First-principles data

We ran rev-vdW-DF2 on a pseudomorphically strained Pt thin film on an adsorbate-free W-terminated WC(0001) substrate (remark: the same calculation in r2SCAN+rVV10 missed its lab check on wetting) and found that its ΔE_f (ML 1) per atom vs. unstrained bulk metal, negative for wetting is -1.09 eV, its energy change per atom on transferring metal from its unstrained bulk to monolayer 2 is -0.14 eV, its energy change per atom on transferring metal from its unstrained bulk to monolayer 3 is 0.28 eV and its change in surface energy on adding the first monolayer, relative to the bulk metal is -2.39 J/m2. When an O atom (bonded to 3 In and 1 Ga at 1.95 to 2.20 Å) in non-crystalline InGaZnO4 formed by cooling at 270 kelvin per picosecond (non-defective cell, melt-quench realization 1) is calculated with HSE06 on r²SCAN geometries (remark: such values missed their lab check; a learned potential made the glass), the ¹⁷O quadrupole coupling constant (C_Q) is 0.99 MHz. We ran RPA@PBEsol//r²SCAN+rVV10 on TiCl4 adsorbed on graphite(0001) (molecular adsorption, coverage 0.77 nm⁻²) (remark: not checked against measurements) and found that its adsorption energy (negative if bound) is -0.46 eV. We ran r²SCAN-D4//ωB97X-D3(BJ) on the gas-phase dissociative ionization e⁻ + RhMe3 → RhMe2⁺ + CH3 + 2 e⁻ (remark: not checked against measurements; a ground state's spin is unsure) and found that its thermochemical threshold E_th(0 K) is 10.28 eV. When the loss of one H atom from adsorbed NHNH to the Ru(10-15) surface, leaving NHN* and H* is calculated with RPBE//rev-vdW-DF2, the transition-state energy relative to the adsorbed reactant is 0.99 eV and the transition-state energy relative to the gas-phase reactant is -1.09 eV. When Fd-3m Ge_(1−x)Si_x with x = 0.463% (2.0×10²⁰ substitutional Si atoms per cm³) (periodic neutral impurities, r2SCAN lattice of the undoped host, spin-orbit coupling neglected, conduction band minimum taken at the L point) is calculated with r²SCAN (remark: not checked against measurements), the ratio of free-carrier concentration in the host bands to dopant concentration is 0.00. When substitutional Ru on the Ti site (RuTi) in tetragonal perovskite BaO3Ti is calculated with r²SCAN with HSE06 band edges (remark: the perfect host is probably unstable at 0 K; a charge may not be stable), the zero-phonon line for hole capture in charge state 0 is 2.07 eV, the E_rel (h⁺ capture at q = 0) is 0.79 eV, the average vibrational quantum for hole capture by a center of charge 0 is 72 meV, the Huang–Rhys factor (lower bound) for hole capture in the 0 charge state is 11.0, the classical activation energy for non-radiative capture of a hole by the defect with charge 0 is 0.52 eV and the luminescence band width at 300 K for capture of a hole by the defect with charge 0 is 0.60 eV. When an added F atom (bonded to 1 Si at 1.59 Å; at the interface) at a Si dangling bond (backed by two Si and one O) with added F (charge 0; 0.7 Å into the Si from the interface) in a stack of SiO2 on (001)-oriented Si is calculated with r²SCAN ΔSCF on HSE06 geometries (remark: atoms' shifts narrowly missed their lab check; one small model of the interface), the XPS binding energy of F 1s from the silicon valence-band edge, calibrated to a single measured peak is 685.60 eV. We ran LAK + defect scattering theory on substitutional Cu on the Rh site (CuRh) in cubic AlRh (Pm-3m) (remark: not checked against measurements) and found that its residual resistivity increase per at.% of defects, dilute limit is 6.89 μΩ cm per at.%. When a surface O atom (bonded to Si, and to Mo of the adsorbate; 0.5 Å below the adsorbate-free surface's top heavy atom) beside the adsorbed product of the step O-Mo(NtBu)2(NMe2)* + NH3 → O-Mo(NtBu)2(NH2)* + HNMe2 (earlier: Mo(NtBu)2(NMe2)2 binds at O-H and loses NMe2 as HNMe2) on α-cristobalite SiO2 (101) with silanol number α_OH = 4.9 nm⁻² (single silanols) (θ = 0.61 nm⁻²) is calculated with r²SCAN on r²SCAN+rVV10 geometries (remark: the product may have lower forms), the Bader atomic charge q(O) in the electronic ground state is -1.42 e and the atoms-in-molecules (AIM) charge on O with the core vacancy present and its charge counted is -0.83 e. When the reaction SiH2Cl* → SiH2* + Cl* (decomposition of an adsorbed fragment; the group's Cl moves to a surface Si atom that is three or more bonds from its site, and its Si atom bonds to a surface Si atom that is two bonds from its site) at the two atoms of one dimer (Si-SiH2Cl and Si-Cl) on otherwise clean Si(001)-2×1 with one P atom at the nearest like top-layer site not bonded to the site (2.36 nm² simulation cell) is calculated with HSE06-D3(BJ)//r²SCAN+rVV10 (remark: not checked against measurements), the reaction energy into the product at the optimal site identified is -0.90 eV. We ran transition-state theory on ωB97M-V//r²SCAN+rVV10 with a CCSD(T) cluster correction on the reaction O-H* + GaMe3 → O-GaMe2* + CH4 (first ligand exchange) on Ge(100)-2×1 covered by OH and H (one each per dimer), same-side OH arrangement along the dimer row (1.28 nm² simulation cell) (remark: r2SCAN+rVV10 missed its lab check on barriers) and found that its lg(k/s⁻¹), adsorbed state → TS, at 400 °C is 4.4.